Q: What does r²SCAN+D3(BJ) give for lithium triniobate (C2/c) (remark: doubtful: it includes the strain energy of another functional's geometry)?
A: The formation energy is -2.88 eV per atom.

Task: estimate the OFR2 result for Sr2NiGe (R3m).
Answer: formation energy -0.42 eV per atom

Q: What does PBEsol+SOC give for Fe$_{5}$Rh (C2/m)?
A: The density of states within about 0.2 eV of the Fermi level is 0.730 states/eV per atom, the largest spin moment on one atom is 2.667 μB and the largest orbital moment on one atom, in size is 0.061 μB.

Q: What does r2SCAN give for MgZn2Al3 (Cmmm) (on the lattice of MgZn2Ga3)?
A: The lowest optical phonon at the zone centre (negative if imaginary) is 96.33 cm⁻¹.

Task: estimate the QSGW result for Ba$_{2}$AuP (R$\bar{3}$m).
Answer: calculated band gap 1.65 eV

Q: What does PBEsol give for Al$_{3}$Sn (Pm$\bar{3}$m)?
A: The formation energy is 0.12 eV per atom.

Task: estimate the PBEsol result for Cs$_{2}$TlIrCl$_{6}$ (Fm$\bar{3}$m) (remark: doubtful: two programs disagree under PBEsol).
Answer: hole mass (harmonic mean over directions) 2.696 m_e

Q: What does DD-r²SCANH give for CaSe (P63/mmc)?
A: The calculated band gap is 3.92 eV.
Experiment gives CaSe (phase not stated) a band gap of 3.85 eV (2 K, indirect, X-Γ).